Computed values

| Crystal | Case | Functional | Remark | Impurity segregation energy from substitutional solution in bulk copper, energetically most favourable site (negative if bound) [eV] |
|---|---|---|---|---|
| Cu Σ5 (001) twist GB (fcc) with Ag | 1 solute atom per 0.64 nm² | r2SCAN meta-GGA | this method missed its lab check | -0.52 |